{"formula": "CdZnS2", "sg": "R3m", "xc": "rSCAN", "remark": "doubtful: it includes the strain energy of another functional's geometry", "energy relative to the P3m1 structure [meV/atom]": -0.49}
{"formula": "BiScO₃", "sg": "Pnma, #62", "xc": "AM05", "remark": "doubtful: it includes the strain energy of another functional's geometry", "energy relative to the P3m1 structure [meV/atom]": -169.4}
{"formula": "ordered CdSe₀.₅Te₀.₅", "sg": "R3m, #160", "xc": "WC", "energy relative to the P3m1 structure [meV/atom]": -2.18}
{"formula": "AgSn", "sg": "Pm3̄m, #221", "xc": "PET-OMAD-S (machine-learned potential)", "energy relative to the P3m1 structure [meV/atom]": -12.43}
{"formula": "6H-SiC", "sg": "P6₃mc, #186", "case": "started as P63mc (form 2)", "xc": "DFT-PBEsol", "energy relative to the P3m1 structure [meV/atom]": -534.5}
{"formula": "zinc-blende Si₀.₅Ge₀.₅", "xc": "WC", "remark": "doubtful: it includes the strain energy of another functional's geometry", "energy relative to the P3m1 structure [meV/atom]": -0.84}
{"formula": "rock-salt ZnS", "xc": "MACE-MPA-0+D3(BJ) (machine-learned potential)", "energy relative to the P3m1 structure [meV/atom]": 237.1}
{"formula": "CuPt-ordered In2PAs", "sg": "R3m", "xc": "r²SCAN+D3(BJ)", "remark": "doubtful: it includes the strain energy of another functional's geometry", "energy relative to the P3m1 structure [meV/atom]": -1.18}